{"formula": "AuVO3", "sg": "R-3", "xc": "HSE06", "highest zone-centre vibration of the computed cell [cm⁻¹]": 833.7}
{"formula": "PdAg2Sn4", "sg": "R-3m", "xc": "BEEF-vdW", "density of states within about 0.2 eV of the Fermi level [states/eV per atom]": 0.479}
{"formula": "CH5NO2", "sg": "Pc", "xc": "r²SCAN+D3(BJ)-ATM", "volume [Å³/atom]": 9}
{"formula": "B-tantalum pentoxide", "case": "under biaxial strain of -1.5% in the (001) plane", "xc": "r2SCAN", "longest distance from O to its first shell of neighbours [Å]": 2.177, "strain normal to the (001) plane [%]": 1.195}